Computed values

[PBE+D3(BJ)] Bi2S3Sb2SeTe2 (space group Cm): average layer-to-layer distance = 9.057 Å
[PBE+D3(BJ)] Br2NbP2Sc (space group Pm): average layer-to-layer distance = 5.743 Å
[r²SCAN+D3(BJ)] Ga4TeSe3 (space group P2/m): average layer-to-layer distance = 8.178 Å
[PBE+D3(BJ)] NbS6TaW (space group Cm): average layer-to-layer distance = 5.931 Å
[PBE+D3(BJ)] HZO (space group C2/m): average layer-to-layer distance = 4.606 Å
[PBE+D3(BJ)] Bi2Sb2Se3Te3 (space group Cm): average layer-to-layer distance = 9.718 Å
[PBE+D3(BJ)] Mo2S4Se2W (space group Cm): average layer-to-layer distance = 6.144 Å
[PBE+D3(BJ)] O5TaV (space group P21/m): average layer-to-layer distance = 6.998 Å
[PBE+D3(BJ)] Pt2S3Se3Sn (space group Cm): average layer-to-layer distance = 5.246 Å
[PBE+D3(BJ)] NbW3S5Se3 (space group Cm): average layer-to-layer distance = 6.076 Å
[rVV10] zinc tungstate (space group C2/c): average layer-to-layer distance = 6.343 Å
[PBE+D3(BJ)] In2SeTe (space group Cm): average layer-to-layer distance = 8.566 Å